First-principles data

| crystal | case | functional | remark | minimum Zr–O bond length [angstrom] | longest Zr-O bond distance [angstrom] |
|---|---|---|---|---|---|
| bare monoclinic ZrO2(001) | surface Zr atom (bonded to 6 O; 0.9 Å below the adsorbate-free surface's top heavy atom) beside reacted SiMe3Cl (split into C3H9Si (on O) and Cl (on Zr)), coverage 0.93 per nm² | r2SCAN+rVV10 | the surface is metastable, as it has a lower form; other products may be lower | 2.04 | 2.29 |